Simulation summary

When the (100) surface of FeCoSn4 (I422) (12.6 Å film) is calculated with hybrid DFT (HSE06), the magnetic moment is 0.60 μB per atom.

We ran DFT (r2SCAN) on BaPdMnGa (Cm) and found that its magnetic moment is 1.00 μB per atom.

We ran DFT (r2SCAN) on the (010) surface of Y2CoMnO6 (P21/c) (5.6 Å film) and found that its magnetic moment is 0.60 μB per atom.

When SmRh2Ge2 (I4/mmm) is calculated with DFT (r2SCAN), the magnetic moment is 1.16 μB per atom.